Q: What does PBEsol give for Au substituting for Zn in CaZnAl (C2/m) (1 in 12)?
A: The D(E) averaged from about 0.4 eV below to about 0.4 eV above E$_F$ is 0.476 states/eV per atom.

Task: estimate the r2SCAN result for In substituting for Sn in Ca2Pt2Sn (C2/m) (1 in 6).
Answer: D(E) averaged from about 0.4 eV below to about 0.4 eV above E$_F$ 0.438 states/eV per atom

Q: What does r2SCAN give for the neutral Pd vacancy (VPd) (11-fold site) in MgPd$_5$Ga (No. 123) (28-site supercell)?
A: The D(E) averaged from about 0.4 eV below to about 0.4 eV above E$_F$ is 0.530 states/eV per atom.

Q: What does rMS-RPBEl give for MgLaCuZn (F-43m)?
A: The D(E) averaged from about 0.4 eV below to about 0.4 eV above E$_F$ is 0.544 states/eV per atom.

Task: estimate the PBEsol result for a neutral Ti-on-Ag antisite in Ti2AgAl3 (P3m1) (24-atom cell).
Answer: D(E) averaged from about 0.4 eV below to about 0.4 eV above E$_F$ 0.782 states/eV per atom

Task: estimate the r2SCAN result for the neutral O vacancy (VO) in Ag$_2$CrO$_2$ (No. 164) (35-site supercell).
Answer: D(E) averaged from about 0.4 eV below to about 0.4 eV above E$_F$ 0.297 states/eV per atom, degree of spin polarisation around E$_F$ 77.99 %, total magnetic moment per cell 20.92 μ_B and max. atomic spin moment m$_s$ 2.549 μ_B

Q: What does HSEsol give for CaPtP (P-3m1) (remark: doubtful)?
A: The D(E) averaged from about 0.4 eV below to about 0.4 eV above E$_F$ is 0.458 states/eV per atom.

Q: What does HISS give for Sc$_4$CuC$_2$Sb (No. 187)?
A: The D(E) averaged from about 0.4 eV below to about 0.4 eV above E$_F$ is 0.419 states/eV per atom.

Q: What does r2SCAN give for neutral Sn on the Rh site (SnRh) (10-fold site) in Rh$_5$Sn$_7$ (No. 107) (36-site supercell)?
A: The D(E) averaged from about 0.4 eV below to about 0.4 eV above E$_F$ is 0.334 states/eV per atom.

Q: What does HSE06 give for AgCu$_2$SbSe$_4$ (No. 121)?
A: The D(E) averaged from about 0.4 eV below to about 0.4 eV above E$_F$ is 0.051 states/eV per atom.

Task: estimate the mBEEF result for strontium at the potassium position in K2ScRuO6 (#225) (1-in-8 replacement).
Answer: D(E) averaged from about 0.4 eV below to about 0.4 eV above E$_F$ 0.467 states/eV per atom

Task: estimate the WC result for Hf4Nb3C7 (C2/m).
Answer: D(E) averaged from about 0.4 eV below to about 0.4 eV above E$_F$ 0.282 states/eV per atom

Q: What does HSEsol give for a neutral Y-on-Mg antisite in Mg3Y3PdAuCu (P3) (27-atom cell)?
A: The D(E) averaged from about 0.4 eV below to about 0.4 eV above E$_F$ is 0.643 states/eV per atom.

Task: estimate the HSE12s result for delta′-dititanium nitride (No. 141).
Answer: D(E) averaged from about 0.4 eV below to about 0.4 eV above E$_F$ 0.334 states/eV per atom

Task: estimate the r2SCAN result for the neutral Y vacancy (VY) in YNi$_2$Zn$_3$ (No. 191) (36-site supercell).
Answer: D(E) averaged from about 0.4 eV below to about 0.4 eV above E$_F$ 0.552 states/eV per atom

Task: estimate the MS0 result for vanadium-site Cr (Cr$_\text{V}$) in VSnS$_2$Se$_2$ (No. 164) (on 1 of 4 sublattice sites).
Answer: D(E) averaged from about 0.4 eV below to about 0.4 eV above E$_F$ 0.243 states/eV per atom, degree of spin polarisation around E$_F$ 66.69 %, total magnetic moment per cell 5.277 μ_B and max. atomic spin moment m$_s$ 2.903 μ_B

Q: What does WC give for W substituting for Au in Au3Cu (Pm-3m) (1 in 24)?
A: The D(E) averaged from about 0.4 eV below to about 0.4 eV above E$_F$ is 0.406 states/eV per atom.

Q: What does PBEsol give for La-site Ba (BaLa) (8-fold site) in La$_4$IrO$_7$ (No. 12) (on 1 of 12 sublattice sites)?
A: The D(E) averaged from about 0.4 eV below to about 0.4 eV above E$_F$ is 0.325 states/eV per atom.

Task: estimate the optB88-vdW result for Pt-site Mg (MgPt) in L12 Pt$_3$Ag (on 1 of 24 sublattice sites).
Answer: D(E) averaged from about 0.4 eV below to about 0.4 eV above E$_F$ 0.856 states/eV per atom

Task: estimate the HSE06 result for neutral Cu on the Si site (CuSi) in SrMgCu$_2$Si$_2$ (No. 164) (24-site supercell).
Answer: D(E) averaged from about 0.4 eV below to about 0.4 eV above E$_F$ 0.335 states/eV per atom

Task: estimate the r2SCAN result for the neutral Si vacancy (VSi) (site 2 of 3) in La$_2$Pt$_3$GaSi$_4$ (No. 115) (30-site supercell).
Answer: D(E) averaged from about 0.4 eV below to about 0.4 eV above E$_F$ 0.362 states/eV per atom

Task: estimate the LDA result for Ca$_3$Hf$_2$TaN$_6$ (No. 12).
Answer: D(E) averaged from about 0.4 eV below to about 0.4 eV above E$_F$ 0.158 states/eV per atom

Q: What does HSE06 give for Ni-site Au (AuNi) in WNi$_4$ (No. 12) (on 1 of 24 sublattice sites)?
A: The D(E) averaged from about 0.4 eV below to about 0.4 eV above E$_F$ is 0.503 states/eV per atom.

Q: What does PBEsol give for neutral Sn on the Ti site (SnTi) in Zr$_3$TiC$_2$Sn$_2$ (No. 156) (32-site supercell)?
A: The D(E) averaged from about 0.4 eV below to about 0.4 eV above E$_F$ is 0.414 states/eV per atom.